DFT results

The etch step (*O)SiF3 + CF4(g) → *OCF3 + SiF4(g) (CF4 breaking the last Si-O back bond; once the site has reacted with 2 HF) on (101) surface of α-cristobalite SiO$_{2}$ with a single-silanol density of 4.9 nm⁻² (simulation cell of 1.63 nm²) was studied in r2SCAN+rVV10, where its highest occupied energy level of the slab relative to vacuum after the reaction step and removal of any gaseous product equals -8.10 eV, its bottom of the slab's unoccupied states relative to vacuum at the end of the step, with any evolved gas removed equals -1.44 eV and its post-reaction outward dipole of the simulation cell minus that of the pre-reaction surface (any gas-phase product excluded) equals 0.15 e Å.